DFT results

| formula | system | functional | remark | lower limit of log10 of the uptake rate on H-terminated Si over that on SiO2 (150 °C) | lower limit of log10 of the uptake rate on H-terminated Si over that on SiO2 (250 °C) | lower limit of log10 of the uptake rate on H-terminated Si over that on SiO2 (350 °C) | upper limit of log10 of the uptake rate on H-terminated Si over that on SiO2 (150 °C) | upper limit of log10 of the uptake rate on H-terminated Si over that on SiO2 (250 °C) | upper limit of log10 of the uptake rate on H-terminated Si over that on SiO2 (350 °C) |
|---|---|---|---|---|---|---|---|---|---|
| Si(100)-(2×1), with one H on each dimer atom versus amorphous SiO2 with 4.1 OH per nm² | initial uptake of HfCl4 with no inhibitor, precursor at 10 Pa | transition-state theory on HSE06-D3(BJ)//r2SCAN+rVV10 (no better than guessing on published processes) | r2SCAN+rVV10 missed its lab check on sticking probabilities; first steps on ideal surfaces, not a film's selectivity; one patch of a glass that a learned potential made; the limits are for a further step that takes 1 s or no time; the slab has a lower form; this approach missed its lab check on selectivity | -16.5 | -14.2 | -12.5 | -10.7 | -9.5 | -8.6 |